lead tin selenide Pb6SnSe7 (space group I4/mmm), [001] axis strained uniaxially by -2%
functional: PBE
average volume per atom: 29.3 Å^3/atom

titanium tungsten germanide Ti3WGe8 (space group Amm2)
functional: PBEsol
average volume per atom: 15.9 Å^3/atom

intermetallic TiV2 (space group Fd-3m), [111] axis strained uniaxially by +0.75%
functional: PBEsol
average volume per atom: 14.4 Å^3/atom

hafnium germanide Hf3Ge2 (space group P4/mbm), [110] axis strained uniaxially by +1.2%
functional: PBEsol
average volume per atom: 18.4 Å^3/atom

tungsten molybdenum tin sulfide W2MoSnS8 (space group P-6m2)
functional: GFN1-xTB (tight binding)
remark: doubtful: it relaxed to a cell whose proportions differ from the given one's by over 8%
average volume per atom: 17.1 Å^3/atom

barium lead titanium oxide BaPbTi2O6 (space group Pmm2), biaxially strained by -1.5% in the (100) plane
functional: PBE
average volume per atom: 13.7 Å^3/atom

intermetallic Ag2CuIn (space group P3m1), pressurized to 6 GPa
functional: PET-OMAD-S (machine-learned potential)
average volume per atom: 16.2 Å^3/atom

NbMn2 (space group P63/mmc)
functional: PBEsol
average volume per atom: 12.7 Å^3/atom

ZnCd4Se2Te3 (space group Imm2)
functional: PET-OMAD-S (machine-learned potential)
average volume per atom: 30.5 Å^3/atom

CdGeS2 (space group I4/mcm)
functional: PBE+D3(BJ)
average volume per atom: 25.0 Å^3/atom

SbGaPAs (space group Pmm2)
functional: PET-MAD-S 1.6 (machine-learned potential)
average volume per atom: 26.3 Å^3/atom

pyrite-type CdS2 (space group Pa-3)
functional: PBEsol
average volume per atom: 20.4 Å^3/atom